Simulation summary

When an O atom (neighbours Ga at 1.83 Å (which has 4 O), Ga at 1.86 Å (4 O), In at 2.27 Å (5 O); 3.31 Å from the defect) at an O vacancy (charge 0; the missing O was bonded to 3 Ga; nearest metals Ga at 1.7 Å, Ga at 2.2 Å, Ga at 2.2 Å, Ga at 3.4 Å and Ga at 3.5 Å) in amorphous In-Ga mixed oxide with a molar In-to-Ga ratio of 1:5 is calculated with HSE06 on r²SCAN geometries (remark: such values missed their lab check; a learned potential made the glass; includes a lasting rearrangement of the glass), the ¹⁷O quadrupolar coupling constant C_Q is 5.62 MHz and the EFG asymmetry parameter η is 0.14.
When the surface step CHCHCC* → C2H2* + C2* on aluminum/copper-terminated η2-CuAl(001), cell axes b < c < a is calculated with r²SCAN+rVV10//rev-vdW-DF2 (remark: the same calculation in rev-vdW-DF2 missed its lab check), the energy barrier for the surface reaction from the adsorbed initial state is 1.07 eV.
When an O atom (bonded to 3 In and 1 Ga; 2.69 Å from the defect) at an O vacancy holding one H (charge -1; as H on metal; the missing O was bonded to 2 In and 2 Ga; nearest metals In at 1.9 Å, Ga at 2.1 Å, In at 2.2 Å, Ga at 2.3 Å and Ga at 3.4 Å) in amorphous In-Ga mixed oxide with a molar In-to-Ga ratio of 2:1 is calculated with DFT (r2SCAN) (remark: such values missed their lab check; a learned potential made the glass; it may ionize in a larger cell; metals trap two of the electrons, and in HSE06 such forms are almost never as stable as charge +1; includes a lasting rearrangement of the glass), the ¹⁷O quadrupolar coupling constant C_Q is 1.51 MHz and the EFG asymmetry parameter η is 0.35.
When an O atom (bonded to 4 In; 2.46 Å from the defect) at interstitial H (charge -1; as H on metal; nearest metals In at 1.9 Å, In at 2.0 Å, In at 2.9 Å, In at 3.3 Å and In at 3.4 Å) in In2O3 (amorphous) is calculated with HSE06 on r²SCAN geometries (remark: such values missed their lab check; a learned potential made the glass; the structure isn't a minimum in HSE06; usually not the lowest form at this charge), the ¹⁷O quadrupolar coupling constant C_Q is 1.90 MHz.